Ba3In2Sn3 (space group Cmcm, No. 63) / HSE06 / density of states within about 0.4 eV of the Fermi level 0.270 states/eV per atom / shear modulus (Hill average) 20.20 GPa / Young's modulus (Hill average) 49.85 GPa / Poisson's ratio (Hill average) 0.234
Mo2WAl3O12 (space group C2/m, No. 12) / rMS-RPBEl (remark: doubtful: the cells may differ in a second way, such as a distortion that only some of them made, so their differences needn't come from the stated change) / density of states within about 0.4 eV of the Fermi level 0.155 states/eV per atom
ScPt, (110)-oriented film, thickness ~14 Å, Pd replacing the outermost Pt atoms / r2SCAN / density of states within about 0.2 eV of the Fermi level 0.562 states/eV per atom
Ti5CrRh4(101) surface (space group P4/mmm, No. 123), t_film = 11.7 Å / r2SCAN (remark: doubtful) / work function 3.90 eV
In2Te3, Al substituting for In (site 1 of 2) in a sheet, 1 in 14 / HSE06 / calculated widest gap near the Fermi level 1.461 eV / calculated gap between filled and empty levels 1.461 eV
MgHg2SSe2(010) surface (space group Cmc21, No. 36), t_film = 7.3 Å / HSE12s / ionization energy 6.31 eV
Pd8Zn2As (space group Immm), neutral Pd vacancy (next to 8 Pd and 4 Zn), 33-atom cell / PBEsol / density of states within about 0.4 eV of the Fermi level 0.451 states/eV per atom
ordered SrIn1.5Ga0.5S4 (space group P222, No. 16) / r2SCAN / hole mass (harmonic mean over directions) 0.948 m_e / median energy of the optical transitions 6.349 eV / energy of mixing from SrIn2S4 and SrGa2S4 in the I422 structure 7.720 meV/atom